Simulation summary

SrMgH4 (Cmc2_1) was studied in DFT-r2SCAN, where its largest principal value of the r2SCAN BTE lattice thermal conductivity tensor at 300 K equals 5.32 W/mK.
BeZnGe2As4 (I-4) was studied in DFT-r2SCAN, where its largest principal value of the r2SCAN BTE lattice thermal conductivity tensor at 300 K equals 29.40 W/mK.
Within r2SCAN+rVV10, Ga4SnSb2Se (I-42m) is found to have a largest principal value of the r2SCAN BTE lattice thermal conductivity tensor at 300 K of 11.65 W/mK.
Within r2SCAN+rVV10, imiterite Ag2HgS2 is found to have a largest principal value of the r2SCAN BTE lattice thermal conductivity tensor at 300 K of 0.55 W/mK.
Within DFT-r2SCAN, pyrite-type CdSe2 is found to have a largest principal value of the r2SCAN BTE lattice thermal conductivity tensor at 300 K of 1.55 W/mK.
Within r2SCAN+rVV10, OsSbTe (P2_1/c) is found to have a largest principal value of the r2SCAN BTE lattice thermal conductivity tensor at 300 K of 23.71 W/mK.
Within r2SCAN+rVV10, NaMg4P3 (R-3m) is found to have a largest principal value of the r2SCAN BTE lattice thermal conductivity tensor at 300 K of 3.41 W/mK.
Within DFT-r2SCAN, CuAl2Se3I (P1) (temperature: 300) is found to have a largest principal value of the r2SCAN BTE lattice thermal conductivity tensor at 300 K of 2.18 W/mK, an isotope-pure κ_ph at T = 300 K, averaged over directions (BTE, r2SCAN) of 1.74 W/mK, a 4ph scattering rate Γ_4ph normalised by the total rate for heat-carrying modes at 300 K (BTE with r2SCAN force constants) of 27.1 %, a phonon mean free path at which the normalized cumulative κ_L reaches 0.5 (BTE with r2SCAN, T = 300 K) of 38.0 nm, a r2SCAN phonon thermal conductivity in the a direction at 300 K from Boltzmann transport theory of 1.55 W/mK and a lattice thermal conductivity along the b axis at 300 K (BTE, r2SCAN) of 1.67 W/mK.
Within DFT-r2SCAN, LaCuTeS (P2_1/c) is found to have a largest principal value of the r2SCAN BTE lattice thermal conductivity tensor at 300 K of 2.25 W/mK.
Within r2SCAN+rVV10, TiGeTe4 (Cmc2_1) is found to have a largest principal value of the r2SCAN BTE lattice thermal conductivity tensor at 300 K of 6.26 W/mK.
rhombohedral perovskite praseodymium aluminate was studied in DFT-r2SCAN, where its largest principal value of the r2SCAN BTE lattice thermal conductivity tensor at 300 K equals 10.44 W/mK.
Within DFT-r2SCAN, SrYScTe4 (Pnma) (temperature: 300) is found to have a largest principal value of the r2SCAN BTE lattice thermal conductivity tensor at 300 K of 2.13 W/mK, an isotope-pure κ_ph at T = 300 K, averaged over directions (BTE, r2SCAN) of 1.34 W/mK, a 4ph scattering rate Γ_4ph normalised by the total rate for heat-carrying modes at 300 K (BTE with r2SCAN force constants) of 14.4 %, a phonon mean free path at which the normalized cumulative κ_L reaches 0.5 (BTE with r2SCAN, T = 300 K) of 16.5 nm, a r2SCAN phonon thermal conductivity in the a direction at 300 K from Boltzmann transport theory of 0.85 W/mK and a lattice thermal conductivity along the b axis at 300 K (BTE, r2SCAN) of 2.13 W/mK.
Within DFT-r2SCAN, stannite CuZn2GaSe4 (I-42m) is found to have a largest principal value of the r2SCAN BTE lattice thermal conductivity tensor at 300 K of 9.86 W/mK.
CaGeTe2 (Pm) was studied in r2SCAN+rVV10, where its largest principal value of the r2SCAN BTE lattice thermal conductivity tensor at 300 K equals 5.27 W/mK.
Within DFT-r2SCAN, Na2BaGeO4 (I-42m) is found to have a largest principal value of the r2SCAN BTE lattice thermal conductivity tensor at 300 K of 2.70 W/mK.
CaAsP2 (P-1) (temperature: 300) was studied in DFT-r2SCAN (remark: without scattering by electrons), where its largest principal value of the r2SCAN BTE lattice thermal conductivity tensor at 300 K equals 5.17 W/mK, its isotope-pure κ_ph at T = 300 K, averaged over directions (BTE, r2SCAN) equals 4.03 W/mK, its r2SCAN phonon thermal conductivity in the a direction at 300 K from Boltzmann transport theory equals 4.22 W/mK, its lattice thermal conductivity along the b axis at 300 K (BTE, r2SCAN) equals 2.92 W/mK and its c-axis phonon thermal conductivity κ_ph at T = 300 K (Boltzmann transport equation, r²SCAN meta-GGA) equals 5.10 W/mK.
Li2B2S5 (Cmcm) was studied in DFT-r2SCAN, where its largest principal value of the r2SCAN BTE lattice thermal conductivity tensor at 300 K equals 2.57 W/mK.
In2O(PO4) (P-1) was studied in r2SCAN+rVV10, where its largest principal value of the r2SCAN BTE lattice thermal conductivity tensor at 300 K equals 5.47 W/mK.
perovskite lanthanum lutetium oxide was studied in DFT-r2SCAN, where its largest principal value of the r2SCAN BTE lattice thermal conductivity tensor at 300 K equals 2.82 W/mK.
24R-silicon carbide was studied in DFT-r2SCAN, where its largest principal value of the r2SCAN BTE lattice thermal conductivity tensor at 300 K equals 412.28 W/mK.
rhombohedral Lu6MoO12 (temperature: 300) was studied in DFT-r2SCAN, where its largest principal value of the r2SCAN BTE lattice thermal conductivity tensor at 300 K equals 3.52 W/mK, its isotope-pure κ_ph at T = 300 K, averaged over directions (BTE, r2SCAN) equals 3.11 W/mK, its 4ph scattering rate Γ_4ph normalised by the total rate for heat-carrying modes at 300 K (BTE with r2SCAN force constants) equals 15.0 %, its phonon mean free path at which the normalized cumulative κ_L reaches 0.5 (BTE with r2SCAN, T = 300 K) equals 36.0 nm, its r2SCAN phonon thermal conductivity in the a direction at 300 K from Boltzmann transport theory equals 2.90 W/mK and its lattice thermal conductivity along the b axis at 300 K (BTE, r2SCAN) equals 2.90 W/mK.
Zn3BeTe4 (P-43m) was studied in r2SCAN+rVV10, where its largest principal value of the r2SCAN BTE lattice thermal conductivity tensor at 300 K equals 16.42 W/mK.
Na4Ca2MgSi2N6 (C2/m) was studied in DFT-r2SCAN, where its largest principal value of the r2SCAN BTE lattice thermal conductivity tensor at 300 K equals 8.77 W/mK.
Within DFT-r2SCAN, tetragonal barium molybdate is found to have a largest principal value of the r2SCAN BTE lattice thermal conductivity tensor at 300 K of 2.75 W/mK and an increase in κ_L from natural abundance to isotopically pure at 300 K in r2SCAN of 0.8 %.